Computed values

- cubic TaNbCo4 (F-43m): DFT-PBE a-axis lattice constant 6.720 angstrom